First-principles data

According to r2SCAN+rVV10, a gain peak (mostly the symmetric C-H stretch of CH3 bonded to Al) in the infrared difference spectrum (after less before, reacting groups only, field normal to the surface, 20 cm-1 line width) of the step AlMe3 → AlMe2* + Me* on (2×2)-O/Ru(0001), 0.25 ML in hcp hollow sites (1.0 nm² cell) (remark: not checked against measurements; the product may have lower forms) has a gain in integrated IR intensity per cell, taken as that of one line of matching height of 6.9 km/mol. According to DFT (r2SCAN), an extra Rh atom in amorphous SrTiO3 (charge +1, Fermi level at mid-gap, mean over cells' lowest sites) (remark: not checked against measurements; a learned potential made the glass) has an insertion energy relative to bulk Rh of 1.31 eV and an E_sol vs. isolated Rh atom of -4.10 eV.